Calculated properties

Calculations on Rh₁₂TiAl₃ (#42) with PET-MAD-S 1.6 (machine-learned potential) yield an isotropic shear modulus μ (Hill approximation) of 75.56 GPa, a Young's modulus (Voigt–Reuss–Hill average) of 202.9 GPa, an ω_max(Γ) of the simulation cell of 288.4 cm⁻¹, a mixing energy relative to Rh₃Al and Rh₃Ti in the Pmmn structure of -4.458 meV atom⁻¹, a ν_H of 0.343 and an isotropic aggregate V_P of 5.539 km/s.

With PET-OMAD-S (machine-learned potential), we obtain for Y₆Zn₅Al (#65) an isotropic shear modulus μ (Hill approximation) of 31.17 GPa, a Young's modulus (Voigt–Reuss–Hill average) of 79.60 GPa, a ν_H of 0.277, an isotropic aggregate V_P of 4.255 km/s, a polycrystalline transverse sound velocity of 2.364 km/s and a Debye temperature from elastic constants of 279.7 K.

Calculations on Co₄InO₈ (#216) with PET-OMat-S (machine-learned potential) yield an isotropic shear modulus μ (Hill approximation) of 47.89 GPa, a Young's modulus (Voigt–Reuss–Hill average) of 129.6 GPa, an elastic stiffness c11 of 182.2 GPa, an elastic stiffness c12 of 128.6 GPa, an elastic stiffness c44 of 70.67 GPa and a ν_H of 0.353.

With PET-OMat-S (machine-learned potential), we obtain for Fe₂Rh₆B (#225) an isotropic shear modulus μ (Hill approximation) of 79.38 GPa, a Young's modulus (Voigt–Reuss–Hill average) of 214.9 GPa, an elastic stiffness c11 of 341.7 GPa, an elastic stiffness c12 of 196.5 GPa, an elastic stiffness c44 of 84.24 GPa and a ν_H of 0.354.

With MACE-MPA-0 (machine-learned potential), we obtain for GaAlBAs₃ (#44) an isotropic shear modulus μ (Hill approximation) of 34.60 GPa, a Young's modulus (Voigt–Reuss–Hill average) of 90.13 GPa, a ν_H of 0.302, a calculated Vickers hardness (empirical relation) of 5.224 GPa, an isotropic aggregate V_P of 5.179 km/s and a polycrystalline transverse sound velocity of 2.756 km/s.

Calculations on Au₃Te₆Br₂Cl (#1) with r2SCAN+D3(BJ) yield an isotropic shear modulus μ (Hill approximation) of 10.94 GPa, a Young's modulus (Voigt–Reuss–Hill average) of 29.84 GPa, an ω_max(Γ) of the simulation cell of 174.9 cm⁻¹, a mixing energy relative to AuTe₂Cl and AuTe₂Br in the Cm structure of 1.664 meV atom⁻¹, a ν_H of 0.363 and an isotropic aggregate V_P of 2.638 km/s.

With SevenNet-0+D3(BJ) (machine-learned potential), we obtain for Mg₂GeO₄ (#164) an isotropic shear modulus μ (Hill approximation) of 61.56 GPa, a Young's modulus (Voigt–Reuss–Hill average) of 156.7 GPa, an elastic stiffness c11 of 168.2 GPa, an elastic stiffness c12 of 69.73 GPa, an elastic stiffness c13 of 68.27 GPa and an elastic stiffness c33 of 326.2 GPa. Measurements on Mg2GeO4 (spinel, Fd-3m) find a shear modulus of 110 GPa (single crystal, 298 K).

Calculations on Ru5Ni2 (R-3m) with PET-OMat-S (machine-learned potential) yield an isotropic shear modulus μ (Hill approximation) of 134.9 GPa, a Young's modulus (Voigt–Reuss–Hill average) of 343.6 GPa, an elastic stiffness c11 of 479.5 GPa, an elastic stiffness c12 of 175.5 GPa, an elastic stiffness c13 of 121.5 GPa and an elastic stiffness c33 of 487.5 GPa.

Calculations on ordered Cd₀.₇₅Hg₀.₂₅Se₀.₇₅S₀.₂₅ (#38) with PET-OMat-S (machine-learned potential) yield an isotropic shear modulus μ (Hill approximation) of 14.96 GPa, a Young's modulus (Voigt–Reuss–Hill average) of 40.41 GPa, an ω_max(Γ) of the simulation cell of 239.5 cm⁻¹, a mixing energy relative to Cd₃HgS₄ and Cd₃HgSe₄ in the Amm2 structure of 9.000 meV atom⁻¹, a ν_H of 0.351 and an isotropic aggregate V_P of 3.365 km/s.

With PET-MAD-S 1.6 (machine-learned potential), we obtain for TaTi₃Nb₁₀Pd₂ (#47) an isotropic shear modulus μ (Hill approximation) of 34.79 GPa, a Young's modulus (Voigt–Reuss–Hill average) of 96.30 GPa, an ω_max(Γ) of the simulation cell of 230.2 cm⁻¹, a mixing energy relative to Ta₂Nb₅Pd and Ti₂Nb₅Pd in the I4/mmm structure of -0.643 meV atom⁻¹, a ν_H of 0.384 and an isotropic aggregate V_P of 4.589 km/s.

Calculations on ordered Y₂NiSi₁.₅Ge₀.₅ (#8) with PET-OMat-S (machine-learned potential) yield an isotropic shear modulus μ (Hill approximation) of 58.35 GPa, a Young's modulus (Voigt–Reuss–Hill average) of 145.3 GPa, an ω_max(Γ) of the simulation cell of 331.2 cm⁻¹, a mixing energy relative to Y₂NiSi₂ and Y₂NiGe₂ in the C2/m structure of 5.704 meV atom⁻¹, a ν_H of 0.245 and an isotropic aggregate V_P of 5.639 km/s.

Calculations on ZrTi3Fe4H4 (Fmm2) with PET-OMat-S (machine-learned potential) yield an isotropic shear modulus μ (Hill approximation) of 62.81 GPa, a Young's modulus (Voigt–Reuss–Hill average) of 166.0 GPa, an ω_max(Γ) of the simulation cell of 1253 cm⁻¹, a mixing energy relative to TiFeH and ZrFeH in the Pmma structure of 18.09 meV atom⁻¹, a ν_H of 0.322 and an isotropic aggregate V_P of 6.092 km/s.

With PET-OMat-S+D3(BJ) (machine-learned potential), we obtain for MgZn₂Cd₂HgTe₆ (#8) an isotropic shear modulus μ (Hill approximation) of 14.56 GPa, a Young's modulus (Voigt–Reuss–Hill average) of 39.10 GPa, an ω_max(Γ) of the simulation cell of 264.3 cm⁻¹, a mixing energy relative to Mg₃Cd₂HgTe₆ and Zn₃Cd₂HgTe₆ in the Cm structure of 3.763 meV atom⁻¹, a ν_H of 0.343 and an isotropic aggregate V_P of 3.245 km/s.

With PET-OMat-S (machine-learned potential), we obtain for Ba3SrIr4 (Pm) an isotropic shear modulus μ (Hill approximation) of 17.44 GPa, a Young's modulus (Voigt–Reuss–Hill average) of 47.11 GPa, an ω_max(Γ) of the simulation cell of 244.6 cm⁻¹, a mixing energy relative to BaIr and SrIr in the Pnma structure of 6.733 meV atom⁻¹, a ν_H of 0.351 and an isotropic aggregate V_P of 2.976 km/s.

Calculations on Sc₄Rh₈Zn₂CdGa (#139) with PET-MAD-S 1.6 (machine-learned potential) yield an isotropic shear modulus μ (Hill approximation) of 75.30 GPa, a Young's modulus (Voigt–Reuss–Hill average) of 194.5 GPa, an ω_max(Γ) of the simulation cell of 283.1 cm⁻¹, a mixing energy relative to Sc₂Rh₄ZnGa and Sc₂Rh₄ZnCd in the P4/mmm structure of -5.729 meV atom⁻¹, a ν_H of 0.292 and an isotropic aggregate V_P of 5.322 km/s.

With SevenNet-0 (machine-learned potential), we obtain for PtAgHg₃Cu₃ (#47) an isotropic shear modulus μ (Hill approximation) of 12.49 GPa, a Young's modulus (Voigt–Reuss–Hill average) of 36.05 GPa, an ω_max(Γ) of the simulation cell of 150.5 cm⁻¹, a ν_H of 0.444, an isotropic aggregate V_P of 3.032 km/s and a polycrystalline transverse sound velocity of 0.966 km/s.

With r²SCAN, we obtain for Rb3NbSe2Te2 (Fmm2) an isotropic shear modulus μ (Hill approximation) of 4.81 GPa, a Young's modulus (Voigt–Reuss–Hill average) of 12.88 GPa, a ν_H of 0.340, an isotropic aggregate V_P of 2.251 km/s, a polycrystalline transverse sound velocity of 1.110 km/s and a Debye temperature from elastic constants of 108.0 K.

With optPBE-vdW, we obtain for ordered In₂P₀.₅As₀.₅Bi (#38) an isotropic shear modulus μ (Hill approximation) of 15.15 GPa, a Young's modulus (Voigt–Reuss–Hill average) of 40.09 GPa, an ω_max(Γ) of the simulation cell of 244.6 cm⁻¹, a ν_H of 0.323, an isotropic aggregate V_P of 3.113 km/s and a polycrystalline transverse sound velocity of 1.592 km/s.

Calculations on Ca3Bi3As2PSeS2 (P1) with HSE06 yield an isotropic shear modulus μ (Hill approximation) of 33.78 GPa, a Young's modulus (Voigt–Reuss–Hill average) of 83.56 GPa, a mixing energy relative to Ca₃Bi₃As₂PS₃ and Ca₃Bi₃As₂PSe₃ in the Cm structure of 2.199 meV atom⁻¹, a ν_H of 0.237, an isotropic aggregate V_P of 4.137 km/s and a polycrystalline transverse sound velocity of 2.429 km/s.

With EAM (force field), we obtain for CoPdNi (#156) an isotropic shear modulus μ (Hill approximation) of 53.15 GPa, a Young's modulus (Voigt–Reuss–Hill average) of 143.2 GPa, an elastic stiffness c11 of 241.1 GPa, an elastic stiffness c12 of 138.5 GPa, an elastic stiffness c13 of 99.86 GPa and an elastic stiffness c33 of 245.0 GPa.

Calculations on BaSrNiMoO₆ (#216) with MACE-MPA-0 (machine-learned potential) yield an isotropic shear modulus μ (Hill approximation) of 69.28 GPa, a Young's modulus (Voigt–Reuss–Hill average) of 176.4 GPa, an ω_max(Γ) of the simulation cell of 776.2 cm⁻¹, a ν_H of 0.273, an isotropic aggregate V_P of 6.094 km/s and a polycrystalline transverse sound velocity of 3.405 km/s.

Calculations on ScBi₂SbTe₆ (#6) with PET-OMAD-S+D3(BJ) (machine-learned potential) yield an isotropic shear modulus μ (Hill approximation) of 26.44 GPa, a Young's modulus (Voigt–Reuss–Hill average) of 66.13 GPa and a ν_H of 0.250.

With PET-OMAD-S (machine-learned potential), we obtain for CsScS2 (P63/mmc) an isotropic shear modulus μ (Hill approximation) of 29.73 GPa, a Young's modulus (Voigt–Reuss–Hill average) of 74.48 GPa, an elastic stiffness c11 of 85.78 GPa, an elastic stiffness c12 of 29.79 GPa, an elastic stiffness c13 of 27.88 GPa and an elastic stiffness c33 of 111.9 GPa.

Calculations on Au₃In₅Sn (#44) with MACE-MPA-0 (machine-learned potential) yield an isotropic shear modulus μ (Hill approximation) of 16.86 GPa, a Young's modulus (Voigt–Reuss–Hill average) of 45.90 GPa, a ν_H of 0.361, an isotropic aggregate V_P of 2.870 km/s, a polycrystalline transverse sound velocity of 1.338 km/s and a Debye temperature from elastic constants of 153.1 K.

With MACE-MPA-0 (machine-learned potential), we obtain for CaZnSn (#62) an isotropic shear modulus μ (Hill approximation) of 28.23 GPa, a Young's modulus (Voigt–Reuss–Hill average) of 69.84 GPa, a ν_H of 0.237, an isotropic aggregate V_P of 3.991 km/s, a polycrystalline transverse sound velocity of 2.343 km/s and a Debye temperature from elastic constants of 267.6 K.

Calculations on BeHg₅Te₆ (#8) with SevenNet-l3i5+D3(BJ) (machine-learned potential) yield an isotropic shear modulus μ (Hill approximation) of 11.42 GPa, a Young's modulus (Voigt–Reuss–Hill average) of 31.39 GPa, a ν_H of 0.374, an isotropic aggregate V_P of 2.745 km/s, a polycrystalline transverse sound velocity of 1.230 km/s and a Debye temperature from elastic constants of 129.3 K.

Calculations on Cs2SnCl4I2 (I4/mmm) with PET-OMAD-S (machine-learned potential) yield an isotropic shear modulus μ (Hill approximation) of 5.66 GPa, a Young's modulus (Voigt–Reuss–Hill average) of 14.32 GPa, an elastic stiffness c11 of 19.26 GPa, an elastic stiffness c12 of 5.94 GPa, an elastic stiffness c13 of 7.48 GPa and an elastic stiffness c33 of 12.26 GPa.

Calculations on Cu4MnSe4 (I-42m) with PET-OMat-S (machine-learned potential) yield an isotropic shear modulus μ (Hill approximation) of 21.69 GPa, a Young's modulus (Voigt–Reuss–Hill average) of 58.24 GPa, an elastic stiffness c11 of 81.25 GPa, an elastic stiffness c12 of 48.56 GPa, an elastic stiffness c13 of 52.28 GPa and an elastic stiffness c33 of 87.68 GPa.

With PET-OMat-S (machine-learned potential), we obtain for Ti₆In₂N (#225) an isotropic shear modulus μ (Hill approximation) of 43.91 GPa, a Young's modulus (Voigt–Reuss–Hill average) of 117.8 GPa, an elastic stiffness c11 of 150.3 GPa, an elastic stiffness c12 of 110.1 GPa, an elastic stiffness c44 of 73.51 GPa and a ν_H of 0.341.

With PET-OMat-S (machine-learned potential), we obtain for Rh3Ni2Pt2 (Cmcm) an isotropic shear modulus μ (Hill approximation) of 98.81 GPa, a Young's modulus (Voigt–Reuss–Hill average) of 258.0 GPa, an ω_max(Γ) of the simulation cell of 230.0 cm⁻¹, a mixing energy relative to Rh₃Ni₄ and Rh₃Pt₄ in the I4/mmm structure of -34.66 meV atom⁻¹, a ν_H of 0.306 and an isotropic aggregate V_P of 4.995 km/s.

With PET-OMAD-S (machine-learned potential), we obtain for Sr2HfTe4 (Pbam) an isotropic shear modulus μ (Hill approximation) of 17.64 GPa, a Young's modulus (Voigt–Reuss–Hill average) of 45.42 GPa, a ν_H of 0.288, an isotropic aggregate V_P of 3.119 km/s, a polycrystalline transverse sound velocity of 1.703 km/s and a Debye temperature from elastic constants of 175.0 K.

With PET-OMat-S (machine-learned potential), we obtain for TaMoW₂B₂ (#65) an isotropic shear modulus μ (Hill approximation) of 154.6 GPa, a Young's modulus (Voigt–Reuss–Hill average) of 392.1 GPa, an ω_max(Γ) of the simulation cell of 589.8 cm⁻¹, a mixing energy relative to TaWB and MoWB in the P4/mbm structure of 6.401 meV atom⁻¹, a ν_H of 0.268 and an isotropic aggregate V_P of 5.809 km/s.